{"formula": "Mg2CdZnSe4", "sg": "P-4m2", "xc": "r2SCAN meta-GGA", "average volume per atom [Å³/atom]": 26}
{"formula": "Al4N3P", "sg": "Cm", "xc": "DFT (PBEsol)", "remark": "doubtful: the gap is so narrow that the bands may be inverted", "hole conductivity effective mass (directional harmonic mean) [m_e]": 0.387}
{"formula": "Er2AsO2", "sg": "I4/mmm", "xc": "r2SCAN meta-GGA", "total magnetic moment per atom [Bohr magnetons per atom]": 1.2}
{"formula": "SrCuIn2Ge", "sg": "I4mm", "xc": "HSE06 hybrid DFT", "density of states within about 0.2 eV of the Fermi energy [states/eV per atom]": 0.194}
{"formula": "Hf2GaSb3", "sg": "P-4m2", "xc": "DFT (PBEsol)", "formation energy [eV/atom]": -0.5}
{"formula": "ScSbSe", "sg": "P4/nmm", "xc": "HISS+SOC", "average volume per atom [Å³/atom]": 24}
{"formula": "AgIn3As2Te2", "sg": "P-4m2", "xc": "HSE12", "theoretical bandgap [eV]": 0.7}
{"formula": "Ca8N2P2TeSe", "sg": "Amm2", "xc": "DFT-LDA", "remark": "doubtful: it includes the strain energy of another functional's geometry", "formation energy [eV/atom]": -1.4}
{"formula": "SiSe2", "sg": "I-42d", "measured": "SiSe2 (phase not stated): band gap 2.4 eV", "xc": "r2SCAN meta-GGA", "theoretical bandgap [eV]": 2.9}
{"formula": "ScS", "sg": "P63/mmc", "xc": "r2SCAN meta-GGA", "bulk elastic modulus [GPa]": 104}
{"formula": "Cu3SbS4", "sg": "P-43m", "xc": "LAK", "density of states within about 0.2 eV of the Fermi energy [states/eV per atom]": 0.209}
{"formula": "Ca2ZnAuN", "sg": "P4/mmm", "xc": "DFT (PBEsol)", "remark": "without LO-TO splitting", "maximum zone-center phonon frequency (no LO-TO splitting) [cm⁻¹]": 611}